Computed values

Compound; Space group; Method; Conduction-band effective mass [m₀]
monoclinic NaSbO2; C2/c, No. 15; r2SCAN meta-GGA; 0.40